DFT results

wurtzite beryllium oxide was studied in r2SCAN's harmonic phonons, and in part a learned potential's expansion of a structure that it relaxed and DFT didn't, where its zero-point renormalization of the band gap (r2SCAN phonons) equals -934 meV, its ΔE$_g$(300 K) vs. the clamped-nuclei gap (r²SCAN phonons) equals -1001 meV and its dE_g/dT near 300 K (r2SCAN phonons) equals -0.581 meV/K.